gas-phase dissociative electron attachment e⁻ + CoCl2(SMe2) → CoCl(SMe2) + Cl⁻ / CCSD(T)//ωB97X-D3(BJ) (remark: not checked against measurements) / 0 K thermochemical limit for the reaction: 0.10 eV
electron-induced heterolytic cleavage BCl2(NC4H8) → BCl(NC4H8)⁺ + Cl⁻ in the gas phase, ligand: pyrrolidino / CCSD(T)//ωB97X-D3(BJ) (remark: not checked against measurements) / 0 K thermochemical limit for the reaction: 7.90 eV
the gas-phase dissociative ionization e⁻ + SeMe(tBu) → Se(tBu) + CH3⁺ + 2 e⁻ / B2GP-PLYP-D3(BJ)//ωB97X-D3(BJ) (remark: not checked against measurements) / 0 K thermochemical limit for the reaction: 12.36 eV
gas-phase dissociative ionization e⁻ + GaCl2(iPr-amd) → GaCl2⁺ + iPr-amd + 2 e⁻, iPr-amd: N,N'-diisopropylacetamidinato / ωB97M-V//ωB97X-D3(BJ) (remark: not checked against measurements) / 0 K thermochemical limit for the reaction: 12.39 eV
gas-phase dissociative ionization e⁻ + BMe3(thf) → BMe3 + THF⁺ + 2 e⁻, thf: tetrahydrofuran / ωB97M-V//ωB97X-D3(BJ) (remark: not checked against measurements) / 0 K thermochemical limit for the reaction: 9.52 eV
gas-phase ion-pair formation e⁻ + WF5(SMe) → WF5⁻ + SMe⁺ (rearranged) + e⁻ / ωB97M-V//ωB97X-D3(BJ) (remark: not checked against measurements; far from the other functionals) / 0 K thermochemical limit for the reaction: 7.64 eV
gas-phase dissociative electron attachment e⁻ + Pt(C2Me2)(CO)2 → Pt(C2Me2)(CO)⁻ + CO, C2Me2: 2-butyne / PBE0-D3(BJ)//ωB97X-D3(BJ) (remark: not checked against measurements) / 0 K thermochemical limit for the reaction: 0.71 eV
gas-phase dissociative ionization e⁻ + MoCpMe(CO) → MoMe(CO)⁺ + Cp + 2 e⁻ / CCSD(T)//ωB97X-D3(BJ) (remark: not checked against measurements; some of this molecule's thresholds have a large triples correction; a ground state's spin is unsure) / 0 K thermochemical limit for the reaction: 10.98 eV
reaction WF4(OH)(g) + e⁻ → WF4(g) + OH⁻(g) / CCSD(T)//ωB97X-D3(BJ) (remark: not checked against measurements) / 0 K thermochemical limit for the reaction: 2.12 eV
MoCl4(NH2)⁺ + Cl + 2e⁻ channel in electron ionization of gaseous MoCl5(NH2) / CCSD(T)//ωB97X-D3(BJ) (remark: not checked against measurements; some of this molecule's thresholds have a large triples correction) / 0 K thermochemical limit for the reaction: 10.12 eV
gas-phase dissociative ionization e⁻ + SnEt2Cl → SnEtCl⁺ + C2H5 + 2 e⁻ / CCSD(T)//ωB97X-D3(BJ) (remark: not checked against measurements) / 0 K thermochemical limit for the reaction: 9.45 eV
gas-phase dissociative ionization e⁻ + Co(tBu-dad)2 → Co(tBu-dad) + tBu-dad⁺ + 2 e⁻, tBu-dad: 1,4-di-tert-butyl-1,4-diazabutadiene / ωB97M-V//ωB97X-D3(BJ) (remark: not checked against measurements; spin-contaminated; a ground state's spin is unsure) / 0 K thermochemical limit for the reaction: 11.75 eV
the gas-phase ion-pair formation e⁻ + PCl2(OtBu) → PCl(OtBu)⁺ + Cl⁻ + e⁻ / CCSD(T)//ωB97X-D3(BJ) (remark: not checked against measurements) / 0 K thermochemical limit for the reaction: 6.98 eV
gas-phase dissociative ionization e⁻ + NbF5(PMe3) → NbF5⁺ + PMe3 + 2 e⁻ / PBE0-D3(BJ)//ωB97X-D3(BJ) (remark: not checked against measurements) / 0 K thermochemical limit for the reaction: 14.32 eV
the gas-phase dissociative ionization e⁻ + NbF4(OtBu) → NbF3(OtBu)⁺ + F + 2 e⁻ / ωB97M-V//ωB97X-D3(BJ) (remark: not checked against measurements) / 0 K thermochemical limit for the reaction: 12.16 eV
gas-phase dissociative ionization e⁻ + Zr(OMe)4(OMe2) → Zr(OMe)4 + Me2O⁺ + 2 e⁻ / ωB97M-V//ωB97X-D3(BJ) (remark: not checked against measurements) / 0 K thermochemical limit for the reaction: 10.19 eV